DFT results

TASK on r²SCAN+rVV10 geometries gives a shorted capacitor of wurtzite Al0.67Sc0.33N (0001) on Pt(111) and under Hf-ended HfN(111) (8 cation planes thick, ordered alloy with zigzag chains of the rarer cation, fcc Pt and rock-salt HfN strained to fit the film, abrupt single-domain model) (remark: not checked against measurements) an average electron barrier of the two contacts, poled up minus poled down of -0.59 eV. r²SCAN+rVV10 predicts that a shorted capacitor of polar (Pca21) HfO2 (001) between Ti-ended TiN(111) electrodes (8 cation planes thick, rock-salt TiN strained to fit the film, abrupt single-domain model, polarization counted from cubic fluorite, with 1/2 F added for each outermost cation at its top interface) (remark: not checked against measurements) has an average electron barrier of the two contacts, poled up minus poled down of -0.36 eV, an excess energy of the P↑ state over the P↓ state of -0.19 J/m2 and a top-electrode voltage that equalises the energies of the two polarisation states (to first order) of 0.18 V. LDA on r²SCAN+rVV10 geometries gives a w-AlN(0001) capacitor (Pt(111) electrodes, shorted, V = 0) (8 cation planes thick, fcc Pt strained to fit the film, abrupt single-domain model, with 2/3 N added for each outermost cation at its top interface) (remark: not checked against measurements; an electrode reconstructed) an average electron barrier of the two contacts, poled up minus poled down of -0.22 eV and an excess energy of the P↑ state over the P↓ state of -1.20 J/m2. RPBE on r²SCAN+rVV10 geometries gives a polar Pca2_1 ZrO₂(001) slab between the Ti faces of two TiN(111) electrodes shorted together (8 cation planes thick, rock-salt TiN strained to fit the film, abrupt single-domain model, polarization counted from cubic fluorite, with 1/2 H added for each outermost cation at its top interface) (remark: not checked against measurements; a band edge is near the Fermi level in r2SCAN+rVV10, so carriers may spill into the film; electrons in the film probably pin an interface's barrier) an average electron barrier of the two contacts, poled up minus poled down of 0.25 eV.